DFT results

* Pb3Si2C [I-4m2, no. 119], (1 0 0) surface, film thickness 4.1 Å: DFT (LDA) WF 4.7 eV
* PtSe2, Sb incorporated on the Pt sublattice (Sb_{Pt}) in a sheet, 1-in-12 replacement: DFT (LDA) (remark: doubtful: a missing or small moment may come from starting with too little spin, or none) WF 4.8 eV
* Pt2InAs [Pmn21], (100) surface, 5.5 Å film: r2SCAN+rVV10 WF 4.8 eV
* fcc Ru, (1 1 1) surface, film thickness 10.9 Å: DFT (PBEsol) WF 5.1 eV [experiment: Ru (hcp, P63/mmc): work function 4.52 eV (photoelectric)]
* Mg2ZnPd [Fm-3m, no. 225], (1 1 0) surface, film thickness 9.1 Å: rev-vdW-DF2 WF 4.0 eV
* Ag3Zn [Pm-3m, no. 221], (1 1 1) surface, film thickness 9.2 Å: DFT (PBEsol) WF 4.7 eV
* Sr4In2PN [Amm2], (010) surface, 7.9 Å film: DFT (PBE) WF 2.9 eV
* Mg3Sn [P63/mmc], (0001) surface, 12.9 Å film: DFT (PBEsol) WF 3.6 eV
* TiSi [Cmmm, no. 65], (1 0 0) surface, film thickness 9.0 Å: DFT (LDA) WF 4.1 eV
* HfZrS2Te2, two-dimensional (2D) nanosheet: DFT (r2SCAN) WF 5.1 eV
* GeSb2S2Te2, Sn incorporated on the Sb sublattice (Sn_{Sb}) (site 1 of 2) in a sheet, 12.5% Sn doping: DFT (PBEsol) (remark: doubtful) WF 4.9 eV
* TiNbO4, film with its surfaces parallel to the (100) planes, film thickness ca. 10 Å, Miller indices {110} in the underlying tetragonal lattice, Se substitution at the outermost O positions: PBEsol+U WF 5.1 eV
* LuLa [P-6m2], (11-20) surface, 5.3 Å film: DFT (PBEsol) WF 2.9 eV
* AuAg2 [P-3m1, no. 164], (10-11) surface, film thickness 7.2 Å: DFT (PBE) WF 4.8 eV
* Mg2CaSn2S5 [I4/mmm, no. 139], (1 0 0) surface, film thickness 6.0 Å: DFT (PBE) WF 4.0 eV
* Fe, film with its surfaces parallel to the (001) planes, thickness ~9 Å, Co replacing the outermost Fe atoms: DFT (PBE) WF 4.6 eV
* MgCuAl2, film with its surfaces parallel to the (001) planes, thickness ~14 Å, Cd replacing the outermost Al atoms: DFT (PBE) WF 4.0 eV
* CuO [P42/mmc, no. 131], (1 0 1) surface, film thickness 10.1 Å: DFT (PBEsol) WF 5.4 eV [experiment: CuO (tenorite, C2/c): work function 5.3 eV]
* Al2PbGeI2, In incorporated on the Ge sublattice (In_{Ge}) in a sheet, 1-in-4 replacement: DFT (PBE) (remark: doubtful) WF 4.0 eV
* Ti8CN3 [Cmmm, no. 65], (1 0 0) surface, film thickness 3.5 Å: DFT (r2SCAN) WF 3.6 eV
* CuAl5, (001) film, about 13 Å thick ({111} on the underlying cubic axes), with Pt for the outermost Al: RPBE WF 4.4 eV
* Mg4Ag5Cd [P4/mmm, no. 123], (1 1 0) surface, film thickness 4.8 Å: r2SCAN+rVV10 WF 3.9 eV
* Zr3CN2 [P-3m1, no. 164], (10-10) surface, film thickness 5.6 Å: DFT (PBEsol) WF 3.6 eV
* Sb2Te3, P incorporated on the Te sublattice (P_{Te}) (3-fold site) in a sheet, 3.7% P doping: DFT (PBE) WF 5.0 eV
* Ba2N [R-3m, no. 166], (10-11) surface, film thickness 16.8 Å: AM05 WF 0.1 eV
* Ni2In3 [P-3m1], (0001) surface, 10.7 Å film: DFT (PBEsol) WF 4.1 eV
* PtPdGeSi [Pmn21, no. 31], (1 0 0) surface, film thickness 3.6 Å: r2SCAN+rVV10 (remark: doubtful) WF 5.0 eV
* Ni2GeSi, (100) film, about 9 Å thick, with V for the outermost Ge: DFT (PBEsol) WF 4.2 eV
* rammelsbergite (NiAs2) [Pnnm], (010) surface, 11.5 Å film: DFT (PBE) WF 4.8 eV
* hcp Pd [P63/mmc, no. 194], (10-10) surface, film thickness 9.4 Å: DFT (r2SCAN) WF 5.2 eV [experiment: Pd (Fm-3m): work function 5 eV (photoelectric)]
* Al, film with its surfaces parallel to the (311) planes, ~11 Å thick: DFT (PBEsol) WF 4.3 eV
* HfTi2, (100) film, about 7 Å thick ({111} on the underlying cubic axes), with Nb for the outermost Ti: DFT (r2SCAN) WF 4.6 eV